Simulation summary

* Au2Ga [No. 11]: r²SCAN imaginary part of the interband dielectric function at 0.5 eV 76, imaginary part of the interband dielectric function at 0.75 eV 46, imaginary part of the interband dielectric function at 1 eV 34, imaginary part of the interband dielectric function at 1.25 eV 23, imaginary part of the interband dielectric function at 1.5 eV 19, imaginary part of the interband dielectric function at 2 eV 19
* Ta2S [No. 57]: r²SCAN imaginary part of the interband dielectric function at 0.5 eV 36, imaginary part of the interband dielectric function at 0.75 eV 37, imaginary part of the interband dielectric function at 1 eV 29, imaginary part of the interband dielectric function at 1.25 eV 25, imaginary part of the interband dielectric function at 1.5 eV 26, imaginary part of the interband dielectric function at 2 eV 24
* ScCu5Au6 [No. 65]: r²SCAN imaginary part of the interband dielectric function at 0.5 eV 97, imaginary part of the interband dielectric function at 0.75 eV 54, imaginary part of the interband dielectric function at 1 eV 28, imaginary part of the interband dielectric function at 1.25 eV 22, imaginary part of the interband dielectric function at 1.5 eV 16, imaginary part of the interband dielectric function at 2 eV 14
* Sc2Ir2Ga3 [C2/m]: r²SCAN imaginary part of the interband dielectric function at 0.5 eV 46, imaginary part of the interband dielectric function at 0.75 eV 34, imaginary part of the interband dielectric function at 1 eV 34, imaginary part of the interband dielectric function at 1.25 eV 25, imaginary part of the interband dielectric function at 1.5 eV 18, imaginary part of the interband dielectric function at 2 eV 15
* CaIr2Al5 [No. 71]: r²SCAN imaginary part of the interband dielectric function at 3 eV 11, imaginary part of the interband dielectric function at 5 eV 7.9
* Cu4AuSi [No. 74]: r²SCAN imaginary part of the interband dielectric function at 3 eV 7.7, imaginary part of the interband dielectric function at 5 eV 5.9
* BaAu11Ga [C2/m]: r²SCAN imaginary part of the interband dielectric function at 0.5 eV 92, imaginary part of the interband dielectric function at 0.75 eV 67, imaginary part of the interband dielectric function at 1 eV 50, imaginary part of the interband dielectric function at 1.25 eV 35, imaginary part of the interband dielectric function at 1.5 eV 21, imaginary part of the interband dielectric function at 2 eV 12
* CaZn2 [No. 74]: r²SCAN imaginary part of the interband dielectric function at 0.5 eV 50, imaginary part of the interband dielectric function at 0.75 eV 54, imaginary part of the interband dielectric function at 1 eV 36, imaginary part of the interband dielectric function at 1.25 eV 26, imaginary part of the interband dielectric function at 1.5 eV 21, imaginary part of the interband dielectric function at 2 eV 19
* Ca2Cu2Sn3 [No. 12]: r²SCAN imaginary part of the interband dielectric function at 0.5 eV 77, imaginary part of the interband dielectric function at 0.75 eV 41, imaginary part of the interband dielectric function at 1 eV 34, imaginary part of the interband dielectric function at 1.25 eV 25, imaginary part of the interband dielectric function at 1.5 eV 25, imaginary part of the interband dielectric function at 2 eV 16
* Hf3Zr3GeSb2 [P-62m]: r²SCAN imaginary part of the interband dielectric function at 0.5 eV 35, imaginary part of the interband dielectric function at 0.75 eV 40, imaginary part of the interband dielectric function at 1 eV 33, imaginary part of the interband dielectric function at 1.25 eV 31, imaginary part of the interband dielectric function at 1.5 eV 31, imaginary part of the interband dielectric function at 2 eV 28
* MgZr2Au [No. 99]: r²SCAN imaginary part of the interband dielectric function at 0.5 eV 41, imaginary part of the interband dielectric function at 0.75 eV 41, imaginary part of the interband dielectric function at 1 eV 40, imaginary part of the interband dielectric function at 1.25 eV 35, imaginary part of the interband dielectric function at 1.5 eV 34, imaginary part of the interband dielectric function at 2 eV 24
* NiPdCu4 [No. 123]: r²SCAN imaginary part of the interband dielectric function at 3 eV 9.3, imaginary part of the interband dielectric function at 5 eV 6.0
* Ca2Cu7Al3 [P2/m]: r²SCAN imaginary part of the interband dielectric function at 0.5 eV 95, imaginary part of the interband dielectric function at 0.75 eV 51, imaginary part of the interband dielectric function at 1 eV 29, imaginary part of the interband dielectric function at 1.25 eV 17, imaginary part of the interband dielectric function at 1.5 eV 11, imaginary part of the interband dielectric function at 2 eV 6.7
* Sr3Pd2Au2Ge4 [No. 71]: r²SCAN imaginary part of the interband dielectric function at 0.5 eV 59, imaginary part of the interband dielectric function at 0.75 eV 38, imaginary part of the interband dielectric function at 1 eV 25, imaginary part of the interband dielectric function at 1.25 eV 20, imaginary part of the interband dielectric function at 1.5 eV 13, imaginary part of the interband dielectric function at 2 eV 9.2
* Zr2RuIr3Si4 [P-4m2]: r²SCAN imaginary part of the interband dielectric function at 3 eV 16, imaginary part of the interband dielectric function at 5 eV 10
* Nb2PtGa [No. 47]: r²SCAN imaginary part of the interband dielectric function at 0.5 eV 74, imaginary part of the interband dielectric function at 0.75 eV 38, imaginary part of the interband dielectric function at 1 eV 30, imaginary part of the interband dielectric function at 1.25 eV 23, imaginary part of the interband dielectric function at 1.5 eV 23, imaginary part of the interband dielectric function at 2 eV 26
* Zr3Pt2Ga4 [C2/m]: r²SCAN imaginary part of the interband dielectric function at 3 eV 16, imaginary part of the interband dielectric function at 5 eV 12
* LaAu2Zn6 [P4/mmm]: r²SCAN imaginary part of the interband dielectric function at 0.5 eV 44, imaginary part of the interband dielectric function at 0.75 eV 45, imaginary part of the interband dielectric function at 1 eV 36, imaginary part of the interband dielectric function at 1.25 eV 30, imaginary part of the interband dielectric function at 1.5 eV 23, imaginary part of the interband dielectric function at 2 eV 34
* BaBi3 [No. 221]: r2SCAN+rVV10 imaginary part of the interband dielectric function at 3 eV 6.8, imaginary part of the interband dielectric function at 5 eV 4.0
* WSb2S [No. 12]: r²SCAN imaginary part of the interband dielectric function at 3 eV 15, imaginary part of the interband dielectric function at 5 eV 11
* ZrTaNb2 [No. 225]: r²SCAN imaginary part of the interband dielectric function at 0.5 eV 65, imaginary part of the interband dielectric function at 0.75 eV 29, imaginary part of the interband dielectric function at 1 eV 22, imaginary part of the interband dielectric function at 1.25 eV 19, imaginary part of the interband dielectric function at 1.5 eV 12, imaginary part of the interband dielectric function at 2 eV 7.2
* Y3MgPd3 [No. 63]: r²SCAN imaginary part of the interband dielectric function at 3 eV 7.2, imaginary part of the interband dielectric function at 5 eV 6.0
* Cu3CoO6 [No. 65]: r2SCAN+U imaginary part of the interband dielectric function at 3 eV 8.7, imaginary part of the interband dielectric function at 5 eV 2.9
* Pd5AuSb [P4/mmm]: r²SCAN imaginary part of the interband dielectric function at 0.5 eV 43, imaginary part of the interband dielectric function at 0.75 eV 24, imaginary part of the interband dielectric function at 1 eV 24, imaginary part of the interband dielectric function at 1.25 eV 21, imaginary part of the interband dielectric function at 1.5 eV 22, imaginary part of the interband dielectric function at 2 eV 15